| Crystal | System | Theory | Remark | Product-state length of the new Hf-F bond [angstrom] |
|---|---|---|---|---|
| aminated monoclinic HfO2(001), with 3.8 bridging NH2 and 3.8 bridging OH per nm² | etch step *Hf + *NH2 + HF(g) → *Hf-F + NH3(g) (HF turning NH2 into NH3), 1.06 nm² cell | r²SCAN+rVV10 | the surface is metastable, as it has a lower form | 1.97 |